DFT results

[r2SCAN] H-containing B_Si complex near the SiO2/Si(001) interface (model no. 2), depth in a-SiO2 = 0.6 Å, relative to interface 1 (remark: one site in one model; shallow levels aren't counted): stable charge state throughout the Si band gap = 0.00 e